DFT results

Compound & Case & Functional & WF [eV] \\
\hline
NiSe & 2D slab, under an in-plane biaxial strain of +2% & r2SCAN & 4.78 \\